DFT results

Formula; Space group; Functional; Remark; E_f [eV atom⁻¹]
BiIn2; P63/mmc; TM; -; 0.0
PdNiO2; R-3m; RPA@r2SCAN; -; -0.7
Ga4InAsN3Sb; Cm; r2SCAN meta-GGA; -; -0.1
GaTiAs; P4/nmm; HSE06 hybrid DFT; doubtful: it includes the strain energy of another functional's geometry; -0.5
Cs2Hg3Hf2S8; P-1; MACE-MPA-0 (machine-learned potential); -; -0.9
ordered Ta0.5Nb1.5CN; P3m1; r2SCAN+SOC; -; -0.8
CuRh2Y2; Immm; PET-OMat-S (machine-learned potential); -; -0.7
TaZr5; P-62m; PET-OMat-S (machine-learned potential); -; 0.1
LaZr2NbO8; I-4; mBEEF; doubtful: it includes the strain energy of another functional's geometry; -3.5
ordered SnS0.25Se0.75; Pmmm; r2SCAN meta-GGA; -; -0.4
Y2La3Mg; P4/mmm; SevenNet-l3i5 (machine-learned potential); -; 0.0
Ga4PBiSb2; R3m; DFT (PBEsol); -; -0.1
PbCo4Mn3; I4/mmm; DFT (PBEsol); -; 0.2
AlReGe; P4/nmm; DFT (PBEsol); -; -0.3
ordered Cd0.6Hg0.4Te; I-4m2; DFT (PBEsol); -; -0.3
Co2VTaSb2; P-4m2; optB86b-vdW; -; -0.2
ordered Mo0.375W0.625; I-4m2; PET-OMAD-S (machine-learned potential); -; 0.0
Sr2SeTe; P4/mmm; DFT-LDA; doubtful: it includes the strain energy of another functional's geometry; -1.9
HgCd5Se2Te4; P3m1; PET-OMat-S (machine-learned potential); -; -0.4
Au2Ca; Imma; optB88-vdW; doubtful: it includes the strain energy of another functional's geometry; -0.8
AlAgGe; F-43m; r2SCAN meta-GGA; -; 0.1
CaCo2SiPb; I4mm; r2SCAN+rVV10; -; -0.2
Cs2KCl3; P-3m1; r2SCAN meta-GGA; -; -2.2
PdMn2Ti3; P4/mmm; DFT (PBEsol); -; -0.5
AuZnPd2Sc2; Amm2; r2SCAN meta-GGA; -; -0.8
cubic NiAs2; -; SevenNet-l3i5 (machine-learned potential); -; -0.3
ZnSn2PbSe3S; Cm; DFT (PBEsol); -; -0.5
SiGe3; Cmcm; revTPSS; doubtful: it includes the strain energy of another functional's geometry; 0.0
HfAuGa; F-43m; DFT (PBEsol); -; -0.5
ordered Cs0.5Rb0.5AuF4; Imm2; SevenNet-0 (machine-learned potential); -; -1.7
ordered SnS0.5Se0.25Te0.25; C2/m; optPBE-vdW; -; -0.5
GaAl2Zn3Ir6; Immm; SevenNet-l3i5 (machine-learned potential); -; -0.5